crystal & case & method & remark & result \\
\hline
a-GaZnO (Ga:Zn = 1:1) & Ga atom (with a share of the trapped electrons; neighbours O at 1.87, 1.92 and 2.12 Å; nearest metal Ga at 2.59 Å; 4.32 Å from the defect) at interstitial H (charge -1; as a hydroxyl; nearest metals Zn at 2.2 Å, Zn at 2.4 Å, Ga at 2.5 Å, Ga at 3.0 Å and Ga at 3.0 Å) & HSE06 on r²SCAN geometries & such values missed their lab check; a learned potential made the glass; metals trap two of the electrons; includes a lasting rearrangement of the glass & quadrupole interaction constant C_Q of the ⁷¹Ga nucleus -34.7 MHz; asymmetry parameter of the nuclear quadrupole interaction 0.88 \\
a-In–Ga–Zn–O with cation ratio In:Ga:Zn = 1:4:1 & Ga atom (bonded to 5 O at 1.87 to 2.10 Å), quenched structure 5, no defects & r²SCAN & such values missed their lab check; a learned potential made the glass & quadrupole interaction constant C_Q of the ⁷¹Ga nucleus 15.5 MHz; asymmetry parameter of the nuclear quadrupole interaction 0.84 \\
a-In–Ga–Zn–O with cation ratio In:Ga:Zn = 1:2:1 & Ga atom (bonded to 4 O at 1.82 to 1.93 Å) (the higher in coupling of 2 such), quenched structure 7, no defects & HSE06 on r²SCAN geometries & such values missed their lab check; a learned potential made the glass & quadrupole interaction constant C_Q of the ⁷¹Ga nucleus 20.1 MHz \\
a-GaZnO (Ga:Zn = 1:2) & Ga atom (bonded to 4 O; 3.44 Å from the defect) at interstitial H (charge -1; as H on metal; nearest metals Ga at 1.6 Å, Ga at 2.4 Å, Zn at 3.0 Å, Zn at 3.2 Å and Zn at 3.3 Å) & r²SCAN & such values missed their lab check; a learned potential made the glass; usually not the lowest form at this charge; includes a lasting rearrangement of the glass & quadrupole interaction constant C_Q of the ⁷¹Ga nucleus 27.5 MHz; asymmetry parameter of the nuclear quadrupole interaction 0.49 \\
a-InGaO (In:Ga = 2:1) & Ga atom (bonded to 4 O; to 5 O without the defect; 2.89 Å from the defect) at interstitial H (charge -1; as a hydroxyl; nearest metals In at 2.8 Å, In at 2.9 Å, Ga at 2.9 Å, In at 3.0 Å and In at 3.1 Å) & r²SCAN & such values missed their lab check; a learned potential made the glass; metals trap two of the electrons, and in HSE06 such forms are almost never as stable as charge +1; includes a lasting rearrangement of the glass; the sign means little, as η is near 1 & quadrupole interaction constant C_Q of the ⁷¹Ga nucleus -10.9 MHz; asymmetry parameter of the nuclear quadrupole interaction 0.95 \\
a-In–Ga–Zn–O with cation ratio In:Ga:Zn = 3:1:1 & Ga atom (bonded to 4 O; 2.57 Å from the defect) at interstitial H (charge -1; as a hydroxyl; nearest metals Ga at 2.6 Å, Ga at 2.7 Å, In at 2.7 Å, In at 2.8 Å and In at 3.2 Å) & r²SCAN & such values missed their lab check; a learned potential made the glass; metals trap two of the electrons, and in HSE06 such forms are almost never as stable as charge +1 & quadrupole interaction constant C_Q of the ⁷¹Ga nucleus -15.4 MHz; asymmetry parameter of the nuclear quadrupole interaction 0.16 \\
a-InGaO (In:Ga = 1:5) & Ga atom (bonded to 4 O; 3.14 Å from the defect) at an O vacancy (charge +2; the missing O was bonded to 3 Ga; nearest metals Ga at 2.1 Å, Ga at 2.5 Å, Ga at 2.8 Å, Ga at 3.1 Å and Ga at 3.2 Å) & r²SCAN & such values missed their lab check; a learned potential made the glass & quadrupole interaction constant C_Q of the ⁷¹Ga nucleus -24.9 MHz; asymmetry parameter of the nuclear quadrupole interaction 0.11 \\
am-Ga₂O₃ & Ga atom (bonded to 4 O; 3.05 Å from the defect) at an O vacancy holding one H (charge +1; as H on metal; the missing O was bonded to 3 Ga; nearest metals Ga at 1.9 Å, Ga at 2.1 Å, Ga at 2.1 Å, Ga at 3.0 Å and Ga at 3.2 Å) & LAK on r²SCAN geometries & such values missed their lab check; a learned potential made the glass & quadrupole interaction constant C_Q of the ⁷¹Ga nucleus -22.1 MHz \\
a-InGaO (In:Ga = 1:1) & Ga atom (bonded to 4 O at 1.77 to 1.88 Å), quenched structure 8, no defects & HSE06 on r²SCAN geometries & such values missed their lab check; a learned potential made the glass; the sign means little, as η is near 1 & quadrupole interaction constant C_Q of the ⁷¹Ga nucleus 18.1 MHz \\
a-In–Ga–Zn–O with cation ratio In:Ga:Zn = 2:3:1 & Ga atom (bonded to 5 O; to 6 O without the defect; 2.70 Å from the defect) at interstitial H (charge -1; as a hydroxyl; nearest metals Ga at 2.4 Å, Ga at 2.5 Å, In at 2.6 Å, Ga at 2.7 Å and In at 2.9 Å) & HSE06 on r²SCAN geometries & such values missed their lab check; a learned potential made the glass; it may ionize in a larger cell; metals trap two of the electrons, and in HSE06 such forms are almost never as stable as charge +1 & quadrupole interaction constant C_Q of the ⁷¹Ga nucleus 24.3 MHz \\
a-In–Ga–Zn–O with cation ratio In:Ga:Zn = 2:1:3 & Ga atom (bonded to 4 O at 1.81 to 1.88 Å), quenched structure 7, no defects & r²SCAN & such values missed their lab check; a learned potential made the glass & quadrupole interaction constant C_Q of the ⁷¹Ga nucleus -15.5 MHz; asymmetry parameter of the nuclear quadrupole interaction 0.76 \\
amorphous In-Ga-Zn oxide (In:Ga:Zn = 1:1:2) & Ga atom (bonded to 4 O; 2.43 Å from the defect) at an O vacancy (charge +2; the missing O was bonded to 1 Ga and 3 Zn; nearest metals Zn at 1.7 Å, Zn at 2.4 Å, Ga at 2.4 Å, Zn at 3.0 Å and Ga at 3.3 Å) & r²SCAN & such values missed their lab check; a learned potential made the glass; includes a lasting rearrangement of the glass & quadrupole interaction constant C_Q of the ⁷¹Ga nucleus 36.0 MHz; asymmetry parameter of the nuclear quadrupole interaction 0.27 \\